Computed values

hexagonal MgB2, Ru_Mg center, 1 in 18 / PBEsol / DOS within ~0.4 eV of EF 0.235 states/eV per atom
PtPd2Te3Se3 (P3m1), (11-20) surface, 5.9 Å film / PBEsol / surface formation energy 0.77 J m-2
In2PSb (Pm), In_P× center (site 2 of 3), 24-atom cell, from the pure elements / MS0 (remark: doubtful: it includes the strain energy of another functional's geometry) / E_f 1.70 eV
Hf6Nb12Al11Hg (Amm2) / PBEsol / DOS within ~0.4 eV of EF 0.700 states/eV per atom
Sr4PdZn3 (Pmm2), Al_Zn center (site 3 of 3), 1 in 12 / r²SCAN / DOS within ~0.4 eV of EF 0.662 states/eV per atom
Ni2AgAl3 (P4/mmm), (110) surface, 10.2 Å film / PBEsol / work function φ 4.72 eV
InMnF3 (P-1), Bi_Mn center, 1 in 6 / HISS (remark: not the ground state; doubtful: the run may have ended in a false, metastable or unconverged electronic or spin state) / calculated HOMO-LUMO energy gap ΔEHL 0.435 eV / net spin magnetic moment per cell 26 μB
Sc4SbP2S (Cmmm) / HSE06 / longitudinal sound velocity vl (polycrystalline) 6.603 km/s / transverse sound velocity vt of the polycrystalline aggregate 3.927 km/s / elastic Debye temperature θD 477.9 K
Ti2Cu3Al (Cmmm), (010) surface, 6.3 Å film / PBEsol+DMFT / largest screened d-shell local moment in the paramagnetic phase 0.493 μB / largest instantaneous d-shell magnetic moment 1.776 μB / quasiparticle mass renormalisation 1.322
BaPd4B (Pnma), Ag_Pd center (11-fold site), 1 in 16 / HSE06 / DOS within ~0.4 eV of EF 0.238 states/eV per atom
CaYAgCu (F-43m), V_Ca× center, 32-atom cell / mBEEF / DOS within ~0.4 eV of EF 0.719 states/eV per atom
stannite Cu2ZnSiTe4 (I-42m), Fe substituting for Si, 1 in 4 / r²SCAN / unit cell dimension a 5.973 Å / c lattice constant 11.92 Å / mean dopant–neighbour distance over the 4 closest atoms 2.577 Å / change in average atomic volume -0.034 %
Sc5FeZn4 (P4/mmm) / PBEsol / DOS within ~0.2 eV of EF 0.848 states/eV per atom / isotropic shear modulus μ (Hill approximation) 46.10 GPa / Young's modulus (Voigt–Reuss–Hill average) 118.3 GPa / single-crystal elastic constant C11 139.2 GPa / single-crystal elastic constant C12 64.53 GPa / single-crystal elastic constant C13 73.62 GPa
Hg3STe2 (Cmc21) / r2SCAN+D3(BJ) / cell volume per atom 31.5 Å3/atom
Al6PAs5 (Cm), Al_As× center (site 2 of 3), 36-atom cell / LDA (remark: doubtful) / net spin magnetic moment per cell 0.332 μB / largest local magnetic moment (spin contribution) 0.031 μB
AlGa3P4S12Se4 (P1) / HSE06 (remark: doubtful: it includes the strain energy of another functional's geometry) / E_mix (ref. AlPS3Se and GaPS3Se, both P1) 0.036 meV atom⁻¹